Simulation summary

When Ru(acac)3* -> Ru(CH3C(O)CHC(CH2)O)(acac)2* + H* on Ru(10-15), B precoverage 10.6 per nm² (1.69 nm² cell, acac: acetylacetonate) is calculated with r2SCAN+rVV10//rev-vdW-DF2 (remark: the same calculation in rev-vdW-DF2 missed its lab check on clean surfaces' barriers; the surface itself rearranges; the search may have missed a lower arrangement of the layer), the energy of the activated complex relative to the reactant in the gas phase is -3.20 eV. When Si3H8* ⟶ SiH3SiHSiH3* + H* on a 5.1 nm⁻² F-precovered, Si-terminated IrSi(011) surface (b < a < c) (supercell area of 1.57 nm²) is calculated with rev-vdW-DF2 (remark: this method missed its lab check on clean surfaces' barriers; any barrier to entering the layer is left out; the saddle is mainly another motion than the bond's breaking), the energy of the activated complex relative to the reactant in the gas phase is -0.88 eV. When transfer of an H atom from adsorbed Mo((CH3)3CN)2(N(CH3)2)2 to the Mo(110) surface, giving Mo(CH3C(CH2)(CH3)N)((CH3)3CN)(N(CH3)2)2* + H*, with 14.3 Al atoms per nm² already adsorbed (supercell area of 1.75 nm²) is calculated with harmonic transition-state theory on r2SCAN+rVV10//rev-vdW-DF2 (remark: the same calculation in rev-vdW-DF2 missed its lab check on clean surfaces' barriers; may be too fast, as any rise to the separated fragments isn't counted), the decadic logarithm of the forward rate coefficient in s⁻¹ at 200 °C is 1.5, the decadic logarithm of the forward rate coefficient in s⁻¹ at 300 °C is 3.4, the decadic logarithm of the forward rate coefficient in s⁻¹ at 400 °C is 4.7 and the log10 of the reaction probability per incident gas molecule at 300 °C is 0.0. We ran HSE06 on r2SCAN+rVV10 geometries on a slab model of the antipolar orthorhombic Pbca Hf0.5Zr0.5O2 (100) surface (free-standing, 6 cation layers) (Miller indices for a 10.0 × 5.2 × 5.1 Å cell, alternating Hf and Zr planes, 1 × (3 O → 2 N) per face per 27 Å² cell) (remark: not checked against measurements; the bare film is only metastable) and found that its reaction energy per 3 O replaced by 2 N in the bare film, consuming NH3 and releasing H2O (negative if favorable) is 4.573 eV and its ionisation energy change ΔIE from the bare film (bulk band-edge reference, two-face average) is -1.10 eV. When the reaction Ni(CH2CHCH)* → Ni* + CH2CHCH* on Ni-terminated δ-Ni2Si(100) (axes b < a < c) precovered with 8.6 SiCl per nm² (supercell area of 1.05 nm²) is calculated with harmonic transition-state theory on RPBE//rev-vdW-DF2 (remark: the layer rearranges into a higher form than its reference, and a lower one may exist; the layer has a lower arrangement that the search missed; the barrier may be far too high, as the path may not begin at the reactant's lowest pose; the saddle has no imaginary mode on a rigid slab), the decadic logarithm of the forward rate coefficient in s⁻¹ at 200 °C is -13.2, the decadic logarithm of the forward rate coefficient in s⁻¹ at 300 °C is -8.7 and the decadic logarithm of the forward rate coefficient in s⁻¹ at 400 °C is -5.5. We ran HSE06 hybrid DFT on an Ir_Zn center in ordered Mg0.5Zn0.5O (#26) (ordered alloy, elemental reference states for all atomic chemical potentials) (remark: a hybrid suits this metal reservoir poorly; not checked against measurements) and found that its defect formation energy at mid-gap is 4.54 eV, its ground-state defect charge for EF − EV = Eg/2 is 1 e, its defect formation energy of the +3 charge state for EF at the valence band edge is 0.21 eV, its defect formation energy of the +2 charge state for EF at the valence band edge is 0.90 eV, its defect formation energy of the +1 charge state for EF at the valence band edge is 2.60 eV and its defect formation energy of the 0 charge state for EF at the valence band edge is 5.51 eV. We ran DD-RSH-CAM on a Bi_Ga center in luzonite Ga0.75Al0.25As (atomically ordered alloy) and found that its maximum stable charge state is 2 e and its lowest value of q among the stable charge states is 0.00 e. We ran RPBE on rescaled PBEsol geometries on 2D triangular Ir clusters (N = 10 atoms) adsorbed on the (111) facet of iridium (#225) (one monolayer in height, in registry with no stacking fault, not reconstructed, 6×6 periodic cell, perimeter of type A steps (square microfacets) for one and type B steps (triangular microfacets) for the other) (remark: not checked against measurements; includes the corners and the periodic images) and found that its excess energy of the island bounded by A steps over that bounded by B steps is 868 meV and its energy difference between A-step and B-step islands (EA − E_B) per atomic spacing of perimeter is 64.7 meV.